compound & case & theory & remark & result \\
\hline
a-SiO2 slab with 4.1 surface OH per nm² & reaction O-[C5H10F3Si]* + HfCl4 → O-HfCl3* + [C5H10F3Si]Cl at a full inhibitor layer of (dimethylamino)dimethyl(3,3,3-trifluoropropyl)silane (bound by SiMe2(C2H4CF3)(NMe2) + H* → SiC5H10F3* + C2H7N; 2.1 per nm²), less one molecule per cell,, 1.45 nm² surface unit cell, gas-phase pressure of 10 Pa & transition-state theory on HSE06-D3(BJ)//r2SCAN+rVV10 & not checked against measurements; one patch of a glass that a learned potential made; the slab has a lower form; with estimated vibrations & log10 of the net turnover frequency in s⁻¹ at 150 °C, neglecting competing reactions -4.2; log10 of the net turnover frequency in s⁻¹ at 250 °C, neglecting competing reactions -3.5; log10 of the net turnover frequency in s⁻¹ at 350 °C, neglecting competing reactions -3.1 \\
clean W(110) & reaction [C4H9S]* + ZrCl4 → Cl* + [C4H9S]ZrCl3* at a full inhibitor layer of butanethiol (bound by BuSH → C4H9S* + ½ H2; 6.1 per nm²), less one molecule per cell,, 1.48 nm² surface unit cell, gas-phase pressure of 10 Pa & transition-state theory on rev-vdW-DF2//r2SCAN+rVV10 & not checked against measurements; from a constrained structure, not a true saddle; the reference layer relaxed to a lower form; the top may be a constrained point on the way into the layer; with estimated vibrations & log10 of the net turnover frequency in s⁻¹ at 150 °C, neglecting competing reactions -9.4; log10 of the net turnover frequency in s⁻¹ at 250 °C, neglecting competing reactions -7.7; log10 of the net turnover frequency in s⁻¹ at 350 °C, neglecting competing reactions -6.5 \\
amorphous HfO2 bearing 6.7 fluorine atoms per square nanometer & reaction HfCl4 → HfCl3* + Cl*, 1.19 nm² surface unit cell, gas-phase pressure of 10 Pa & transition-state theory on HSE06-D3(BJ)//r2SCAN+rVV10 & r2SCAN+rVV10 missed its lab check on sticking probabilities; a lower path may exist; an unconfirmed saddle; includes a rearrangement of the surface; one patch of a glass that a learned potential made; the product can fall back, so it assumes a further step that takes 1 s; the saddle may be that of another motion; the slab has a lower form; with estimated vibrations & log10 of the net turnover frequency in s⁻¹ at 150 °C, neglecting competing reactions -0.1; log10 of the net turnover frequency in s⁻¹ at 250 °C, neglecting competing reactions -0.1; log10 of the net turnover frequency in s⁻¹ at 350 °C, neglecting competing reactions -0.1; log10 of the net turnover frequency in s⁻¹ at 450 °C, neglecting competing reactions -0.3 \\
clean Ru(0001) & reaction [C4H7O]* + HfI4 → I* + [C4H7O]HfI3* at a full inhibitor layer of butanal (bound by butanal → C4H7O* + ½ H2; 3.8 per nm²), 1.57 nm² surface unit cell, gas-phase pressure of 10 Pa & transition-state theory on r2SCAN+rVV10 & not checked against measurements; from a constrained structure, not a true saddle; the product can fall back, so it assumes a further step that takes 1 s; the top may be a constrained point on the way into the layer; with estimated vibrations & log10 of the net turnover frequency in s⁻¹ at 250 °C, neglecting competing reactions 0.8 \\
bare TiN(100) & reaction Mo(cht)(CO)3 → Mo(cht)(CO)2* + CO* (and then CO leaves to the gas; Mo(cht)(CO)3 = tricarbonyl(cycloheptatriene)molybdenum) at a full inhibitor layer of bis(dimethylamino)dimethylsilane (bound by SiMe2(NMe2)2 → SiC4H12N* + C2H6N*; 1.1 per nm²), less one molecule per cell,, 1.78 nm² cell, gas at 10 Pa & transition-state theory on rev-vdW-DF2//r2SCAN+rVV10 & not checked against measurements; a spectator ligand has slipped on or left its metal; with estimated vibrations & log10 of the net turnover frequency in s⁻¹ at 150 °C, neglecting competing reactions 4.2; log10 of the net turnover frequency in s⁻¹ at 250 °C, neglecting competing reactions 4.1; log10 of the net turnover frequency in s⁻¹ at 350 °C, neglecting competing reactions 4.1 \\
a-Al2O3 slab with 7.2 surface OH per nm² & reaction O-H* + InMe3 → O-InMe2* + CH4 (InMe3 = trimethylindium) at a full inhibitor layer of (dimethylamino)trimethylsilane (bound by SiMe3(NMe2) + H* → SiC3H9* + C2H7N; 2.7 per nm²), 1.11 nm² surface unit cell, gas-phase pressure of 10 Pa & transition-state theory on ωB97M-V//r2SCAN+rVV10 & not checked against measurements; from a constrained structure, not a true saddle; one patch of a glass that a learned potential made; the separated products may be too high; the slab has a lower form; with estimated vibrations & log10 of the net turnover frequency in s⁻¹ at 150 °C, neglecting competing reactions -3.4; log10 of the net turnover frequency in s⁻¹ at 250 °C, neglecting competing reactions -3.0; log10 of the net turnover frequency in s⁻¹ at 350 °C, neglecting competing reactions -2.6 \\
bare Cu(111) & reaction [C6H5N]H* + Cu(hfac)2 → [C6H5N]Cu(hfac)* + Hhfac (Cu(hfac)2 = bis(hexafluoroacetylacetonato)copper) at a full inhibitor layer of aniline (bound by aniline → C6H6N* + ½ H2; 5.4 per nm²), 1.48 nm² cell, gas at 10 Pa & transition-state theory on r2SCAN+rVV10 & not checked against measurements; a lower path may exist; crowded by its periodic images; from a constrained structure, not a true saddle; the final products' energy is unknown; with estimated vibrations & log10 of the net turnover frequency in s⁻¹ at 150 °C, neglecting competing reactions -58.6; log10 of the net turnover frequency in s⁻¹ at 250 °C, neglecting competing reactions -47.6; log10 of the net turnover frequency in s⁻¹ at 350 °C, neglecting competing reactions -40.1 \\